First-principles data

With ωB97X-D3(BJ), we obtain for the gas-phase proton-transfer reaction NiCl2 + PH3 → Ni(PH2)Cl + HCl a ΔrS(298 K, 1 bar) of 20.1 J/(mol K) and a zero-point energy difference (products minus reactants) of -5.2 kJ mol⁻¹.

With r2SCAN+rVV10 with HSE06 band edges, we obtain for a substitutional La impurity at the Ge site (LaGe) in Ge4SeS3 (P-1) (ordered alloy, Wyckoff position 2i, coordinated by 3 S at a mean distance of 2.44 Å, growth conditions minimizing its formation energy, μ_La = -5.67 eV and μ_Ge = 0 eV referenced to the elemental phases) (remark: not converged with the cell's size; not checked against measurements) a defect formation energy at the valence band maximum (q = +1) of 0.40 eV and a midgap formation energy of 1.21 eV.

Calculations on the step SiH4* + F* → SiH3* + HF* on Ru(0001) with a preadsorbed F coverage of 11.8 nm⁻² (in-plane cell area 1.02 nm²) with r2SCAN+rVV10//rev-vdW-DF2 (remark: the same calculation in rev-vdW-DF2 missed its lab check on clean surfaces' barriers; the barrier may be too high, as the path starts above the reactants' lowest state; only an estimate, as no saddle converged) yield a transition-state energy relative to the separately adsorbed reactants of 1.51 eV.

Calculations on V_As defect in the interface region of HfO2 on GaAs(110) (5.0 Å into the GaAs from interface 1, the upper (110) face of GaAs against HfO2, site bonded to 4 Ga) with HSE06 hybrid DFT (remark: one site in one model) yield an integrated spin density in charge state +3 of 0.00 μ_B and a closest Ga–Ga distance across the vacancy at charge +3 of 4.81 angstrom.

Calculations on the ligand transfer F* + AlCl2(CH3) → Cl* + AlFCl(CH3), which hands Cl to a top Al atom (originally bonded to 4 F and 2 O) on a-AlOF (surface area of 1.39 nm² per cell) with ωB97M-V//r2SCAN+rVV10 (remark: not checked against measurements; one site of one small amorphous model; the starting site has a lower form) yield an adsorption energy before reaction (negative if bound) of -1.70 eV, a ΔEr from isolated reactants to desorbed products of 0.04 eV, a ΔE from separated reactants to adsorbed products, prior to desorption of -1.46 eV and a desorption energy (E_des) of the gas-phase product of 1.50 eV.

Calculations on interstitial K (K(i)) diffusion in boron nitride (F-43m) (path: the lowest for long-range travel, charge +1) with HSE06 hybrid DFT (remark: a rival form or path lies close; not checked against measurements) yield a lowest eigenvalue of the saddle-point elastic dipole tensor relative to the orientation-averaged ground state (positive for lattice expansion) of -15.9 eV, an intermediate principal value of the saddle-point elastic dipole tensor relative to the orientation-averaged ground state (positive = expansive) of -11.8 eV and a max. principal value of the migration dipole tensor, transition state minus orientational average of the ground state (> 0 for expansion) of 44.3 eV.

Calculations on the gas-phase insertion WH2Cp2 + GeH2 → WH(GeH3)Cp2 with ωB97X-D3(BJ) yield a d(W–H) of the broken bond in the product of 3.54 angstrom, a MBO(W···H) for the cleaved bond in the product of 0.00, a length of the new tungsten–germanium bond in the reaction product of 2.58 angstrom, a product Mayer bond order for the newly created W–Ge bond of 0.94, a length of the new germanium–hydrogen bond in the reaction product of 1.56 angstrom and a product Mayer bond order for the newly created Ge–H bond of 0.93.

Calculations on an O atom (bonded to 3 Ga; to 1 In and 3 Ga without the defect; 3.93 Å from the defect) at an O vacancy (charge 0; the missing O was bonded to 1 In and 2 Ga; nearest metals In at 1.4 Å, Ga at 1.5 Å, Ga at 2.5 Å, In at 3.4 Å and Ga at 3.6 Å) in amorphous In-Ga mixed oxide with a molar In-to-Ga ratio of 1:5 with LAK on r2SCAN geometries (remark: such values missed their lab check; a learned potential made the glass) yield a NQCC C_Q for ¹⁷O of 5.39 MHz.

With PBEsol ΔSCF on r2SCAN+rVV10 geometries, we obtain for an O atom (bonded to H and S) of intact adsorbed MeSO3H on pristine W(110) (at a coverage of 0.88/nm²) (remark: not checked against measurements; at best metastable, as a reacted form is lower) a core-level O 1s binding-energy shift (relative to O bonded to H and S in gaseous MeSO3H, after adding the adsorbate-free surface's work function) of -2.17 eV.

With HSE06 ΔSCF on r2SCAN+rVV10 geometries, we obtain for an O atom (bonded to C and Hf; one of 2 alike) of intact adsorbed Hf(OtBu)4 on monoclinic HfO2(-111) hydroxylated to 2.3 bridged and 2.3 terminal OH groups/nm² (at a coverage of 0.57/nm²) (remark: its lab check passed, but had no case like this) an O 1s binding energy (referenced to the vacuum level of the adsorbate-free surface, calibrated to one measured line) of 535.41 eV and an O 1s binding energy shift relative to the substrate peak of 0.22 eV.

Calculations on the reaction Rh(hfac)(CO)2* + H* → Rh(CO)2* + Hhfac* on Rh(211) (Hhfac: hexafluoroacetylacetone (enol), hfac: hexafluoroacetylacetonate) with harmonic transition-state theory on RPBE//rev-vdW-DF2 (remark: only an estimate, as no saddle converged) yield a log10 of the site-normalized forward rate constant in s⁻¹ at unit coverages, 200 °C of 3.8, a log10 of the site-normalized forward rate constant in s⁻¹ at unit coverages, 300 °C of 5.4, a log10 of the site-normalized forward rate constant in s⁻¹ at unit coverages, 400 °C of 6.6 and a log10 of the site-normalized backward rate constant in s⁻¹ at unit coverages, 300 °C of 4.8.

With PBEsol on HSE06 geometries, we obtain for an N vacancy (charge +2; spin moment 1 μB; 5.8 Å into the Al0.25Ga0.75N from the interface at the N face (000-1) of Al0.25Ga0.75N; nearest its centre are Ga at 2.1 Å, Al at 2.1 Å and Ga at 2.2 Å) in a stack of Si3N4/Al0.25Ga0.75N stack with interfaces on the polar Al0.25Ga0.75N faces (remark: atoms' shifts narrowly missed their lab check; one small model of the interface) a defect-induced N 1s core-level binding energy shift (initial-state approximation, single atom at 3.1 Å from the defect centre, highest-valued of 3 groups there) of 0.89 eV, a defect-induced N 1s core-level binding energy shift (initial-state approximation, single atom at 3.2 Å from the defect centre, 3rd highest in value of 3 groups there) of 0.69 eV, an initial-state N 1s CLS due to the defect, average of 3 atoms at r = 3.2 Å from the defect center, the 2nd highest of 3 sets at that distance of 0.84 eV, a defect-induced N 1s core-level binding energy shift (initial-state approximation, single atom at 3.2 Å from the defect centre, highest-valued of 3 groups there) of 0.89 eV, a defect-induced initial-state N 1s CLS of a single atom at 3.3 Å from the centre of the defect of 0.86 eV and a defect-induced initial-state Ga 2p CLS of a single atom at 3.3 Å from the centre of the defect of 0.72 eV.